DFT results

| compound | symmetry | functional | remark | result |
|---|---|---|---|---|
| AgF | P63/mmc | HSE06 with spin–orbit coupling | - | electrical conductivity per relaxation time σ/τ of the undoped material at 900 K 0.0024 ×10¹⁸ per Ω m s |
| CuSiAsS | R3m | r2SCAN with spin–orbit coupling | The undoped crystal's own electrons and holes change the coefficient by 10 μV/K or more up to 10¹⁹ per cm³ at 600 K and up to 10²⁰ at 900 K, and the second set's often at heavier doping and lower temperature too. Those values, of which some even have their sign reversed, hang on the gap, and on giving electrons and holes the same relaxation time. r2SCAN usually makes a gap too narrow. HSE06 gives these bands a gap of 0.99 eV | undoped electrical conductivity over relaxation time along the a axis at 300 K 0.0031 ×10¹⁸ per Ω m s; undoped electrical conductivity over relaxation time along the a axis at 600 K 0.37 ×10¹⁸ per Ω m s; undoped electrical conductivity over relaxation time along the a axis at 900 K 2.4 ×10¹⁸ per Ω m s; ratio of c-axis electrical conductivity to relaxation time at 300 K without doping 0.0014 ×10¹⁸ per Ω m s; ratio of c-axis electrical conductivity to relaxation time at 600 K without doping 0.14 ×10¹⁸ per Ω m s; ratio of c-axis electrical conductivity to relaxation time at 900 K without doping 0.74 ×10¹⁸ per Ω m s |
| AlNaSi | P4/nmm | r2SCAN with spin–orbit coupling | The undoped crystal's own electrons and holes change the coefficient by 10 μV/K or more up to 10²¹ per cm³ at 300 K, up to 10²¹ at 600 K and up to 10²¹ at 900 K, and the second set's often at heavier doping and lower temperature too. Those values hang on the overlap, and on giving electrons and holes the same relaxation time. r2SCAN can close a real gap. HSE06 gives these bands no gap | electrical conductivity per relaxation time σ/τ of the undoped material at 300 K 52 ×10¹⁸ per Ω m s; electrical conductivity per relaxation time σ/τ of the undoped material at 600 K 56 ×10¹⁸ per Ω m s; electrical conductivity per relaxation time σ/τ of the undoped material at 900 K 61 ×10¹⁸ per Ω m s |
| Tl2PbZrS4 | C2/c | HSE06 with spin–orbit coupling | - | electrical conductivity per relaxation time σ/τ of the undoped material at 600 K 2.4e-05 ×10¹⁸ per Ω m s; electrical conductivity per relaxation time σ/τ of the undoped material at 900 K 0.0021 ×10¹⁸ per Ω m s |